Formula & Space group & System & experiment & Theory & Result \\
\hline
α-Ta2C & P-3m1 & +2.4% shear strain between [11-20] and [1-100] & unstrained Ta2C (P-3m1): band gap = 0 eV (a metal, no gap) & HSE06 & calculated E_gap 0.00 eV \\
CdZn4Se5 & R3m & -1.5% biaxial strain in the (0001) plane & - & PET-MAD-S 1.6 (machine-learned potential) & V/N 23.4 Å³ per atom \\